r²SCAN+U run on monoclinic Co2Mn3Cr3O16 (Cm, #8) finished: resistivity times mean free path along worst axis = 364 ×10⁻¹⁶ Ω m², spin polarisation of current = 100 %
r²SCAN+rVV10 run on Pd5BiSe2 (I4/mmm) finished: resistivity times mean free path along worst axis = 44.3 ×10⁻¹⁶ Ω m²
r²SCAN run on tetragonal SrPdPtAl2 (P4/nmm, #129) finished: resistivity times mean free path along worst axis = 30.7 ×10⁻¹⁶ Ω m²
r²SCAN run on tetragonal HfRuGa5 (P4/mmm, #123) finished: resistivity times mean free path along worst axis = 17.2 ×10⁻¹⁶ Ω m²
r²SCAN run on Mg17IrZn11 (Cm) finished: resistivity times mean free path along worst axis = 21.2 ×10⁻¹⁶ Ω m²
r²SCAN run on tetragonal La2Pt3InSi4 (P-4m2, #115) finished: resistivity times mean free path along worst axis = 52.9 ×10⁻¹⁶ Ω m²
r²SCAN run on rhombohedral Ca3Mg2Al7 (R-3m, #166) finished: resistivity times mean free path along worst axis = 21.6 ×10⁻¹⁶ Ω m²
r²SCAN+rVV10 run on La4ZnSe2S (P2/m) finished: resistivity times mean free path along worst axis = 43.2 ×10⁻¹⁶ Ω m²
r²SCAN run on rhombohedral Sc3Hg4Cd (R-3m, #166) finished: resistivity times mean free path along worst axis = 23.2 ×10⁻¹⁶ Ω m²
r²SCAN run on rhombohedral Sr2Ni15Cu2 (R-3m, #166) finished: resistivity times mean free path along worst axis = 15.6 ×10⁻¹⁶ Ω m², spin polarisation of current = 54 %
r²SCAN run on hexagonal Hf2Al3C4 (P6_3/mmc, #194) finished: resistivity times mean free path along worst axis = 862 ×10⁻¹⁶ Ω m²
r²SCAN run on orthorhombic La3Ge2Cl (Immm, #71) finished: resistivity times mean free path along worst axis = 162 ×10⁻¹⁶ Ω m²
r²SCAN run on orthorhombic Y3MgC4 (Immm, #71) finished: resistivity times mean free path along worst axis = 31.5 ×10⁻¹⁶ Ω m²
r²SCAN run on tetragonal LiNi2P2 (I4/mmm, #139) finished: resistivity times mean free path along worst axis = 12.0 ×10⁻¹⁶ Ω m²
r²SCAN run on monoclinic La3RhGa (C2/m, #12) finished: resistivity times mean free path along worst axis = 27.3 ×10⁻¹⁶ Ω m²
r²SCAN run on monoclinic Ti2VPd8 (C2/m, #12) finished: resistivity times mean free path along worst axis = 32.3 ×10⁻¹⁶ Ω m²
r²SCAN run on V2Co2Rh (P4/mbm) finished: resistivity times mean free path along worst axis = 20.4 ×10⁻¹⁶ Ω m²
r²SCAN run on ψ-Au3In2 finished: resistivity times mean free path along worst axis = 15.0 ×10⁻¹⁶ Ω m²
r²SCAN run on orthorhombic HfNbV (Imma, #74) finished: resistivity times mean free path along worst axis = 23.0 ×10⁻¹⁶ Ω m²
r²SCAN run on ScZr4N4 (I4/m) finished: resistivity times mean free path along worst axis = 18.1 ×10⁻¹⁶ Ω m²
r²SCAN run on tetragonal Rh2WIn (P4/mmm, #123) finished: resistivity times mean free path along worst axis = 10.9 ×10⁻¹⁶ Ω m²
r²SCAN run on Ba5In3Ga2Sn (P-6m2) finished: resistivity times mean free path along worst axis = 102 ×10⁻¹⁶ Ω m²
r²SCAN run on monoclinic Ti2W3As4 (Cm, #8) finished: resistivity times mean free path along worst axis = 44.1 ×10⁻¹⁶ Ω m²
r²SCAN run on orthorhombic Na2PdPtIn4 (Amm2, #38) finished: resistivity times mean free path along worst axis = 25.6 ×10⁻¹⁶ Ω m²